MACE-MPA-0 (machine-learned potential) gives Ta3Mn8Mg [P3m1] (remark: without LO-TO splitting) a top optical phonon of 285 cm-1.

DFT (PBEsol) predicts that CdCr2SnO6 [R3] (remark: without LO-TO splitting) has a top optical phonon of 604 cm-1.

DFT-LDA predicts that CsOsF6 [R-3m] (remark: without LO-TO splitting) has a top optical phonon of 690 cm-1.

PET-OMat-S+D3(BJ) (machine-learned potential) predicts that triclinic CH3N3O2Se [P-1, triclinic] (pressure: 4 GPa) (remark: without LO-TO splitting) has a top optical phonon of 3142 cm-1.